First-principles data

HfCl4(OH)2²⁻ ion in water solution, S = 0 state in an octahedral environment
functional: ωB97M-V/SMD//B3LYP-D4 with 12 explicit outer waters
total intrinsic atomic orbital charge on the outer waters: -0.34 e

aqueous half-reaction [RuO(OH)4] + H2O + 2 H⁺ + 2 e⁻ ⇌ [Ru(OH)4(H2O)2]
functional: r2SCAN-D4/SMD//B3LYP-D4 with no outer waters
remark: the same calculation in ωB97M-V/SMD missed its lab check; the method's mean absolute error on like measurements is 0.26 V
standard reduction potential vs SHE: 0.54 V

gas-phase reaction Cu(hfac)(cod) → Cu(hfac) + cod, cod: 1,5-cyclooctadiene, hfac: hexafluoroacetylacetonate
functional: a collision-limit estimate on ωB97M(2)//PBE0-D3(BJ) with Lindemann falloff
remark: not checked against measurements
log10 of an upper bound on the rate constant in s⁻¹ (300 °C, in 100 Pa of N2): 1.1

reaction FeCl(CO)4⁺(g) → Fe(CO)4(g) + Cl⁺(g)
functional: ωB97M-V//ωB97X-D3(BJ)
remark: not checked against measurements; far from the other functionals; a ground state's spin is unsure
dissociation energy at 0 K: 8.31 eV